Computed values

single Ta-for-Ir substitution 3.5 Å under the terminating Si plane of IrSi(011), unit cell with b < a < c | rev-vdW-DF2 | height of Ta relative to the top atomic plane of the clean surface -3.30 Å | off-site displacement of Ta 0.22 Å | nearest Ta–Si separation 2.60 Å | nearest Ta–Ir separation 2.68 Å | Bader charge on Ta 1.27 e | maximum host-atom displacement Δr_max 0.29 Å
single Ta-for-Ni substitution 3.8 Å under the terminating Si plane of NiSi2(111) | rev-vdW-DF2 (remark: a whole plane shifted sideways, so it may depend on the slab's size) | height of Ta relative to the top atomic plane of the clean surface -3.56 Å | off-site displacement of Ta 0.25 Å | nearest Ta–Si separation 2.51 Å | Bader charge on Ta 0.65 e | maximum host-atom displacement Δr_max 0.62 Å